DFT results

[DFT-LDA] Nb2VMo (F-43m), Zr substituting for V, 1 in 8 (remark: doubtful: it includes the strain energy of another functional's geometry): energy of substitution = 0.4 eV
[r²SCAN] D022 tantalum trialuminide, point defect Pd(Ta), 1 in 9: energy of substitution = 0.4 eV
[OFR2] Ba4AgIn (#123), point defect Pb(Ag), 1 in 4 (remark: doubtful: it includes the strain energy of another functional's geometry): energy of substitution = -1.4 eV
[SOGGA11] Cu2Ti3CrS8 (#166), point defect Te(S) (next to 1 Cu and 3 Ti), 1 in 16 (remark: not the ground state; doubtful: it includes the strain energy of another functional's geometry): energy of substitution = 1.0 eV
[MACE-MPA-0 (machine-learned potential)] Zr2RhPt3Si4 (#115), point defect W(Zr), 1 in 8: energy of substitution = 4.1 eV
[r²SCAN] Pt2AgSe4 (#141), point defect Pd(Pt), 1 in 8: energy of substitution = 0.1 eV
[r²SCAN] w-aluminum nitride, point defect Cr(Al), 1 in 36: energy of substitution = 3.5 eV
[r2SCAN+rVV10] Pb5SnS3Se3 (#25), point defect P(S) (site 1 of 3), 1 in 12 (remark: doubtful): energy of substitution = 1.6 eV
[SCAN+rVV10] PtAuAl4 (#123), point defect Cd(Al), 1 in 16 (remark: doubtful: it includes the strain energy of another functional's geometry): energy of substitution = 1.4 eV
[r²SCAN] MgCuSb (#62), point defect Sn(Sb), 1 in 16: energy of substitution = 0.5 eV
[r²SCAN] Hf2Ti2SnS10, point defect Cl(S) (next to 1 Sn and 2 Ti) in a sheet, 1 in 30: energy of substitution = -1.0 eV
[DFT-LDA] TeAsI (#12), point defect Sb(As), 1 in 12 (remark: doubtful: it includes the strain energy of another functional's geometry): energy of substitution = -0.2 eV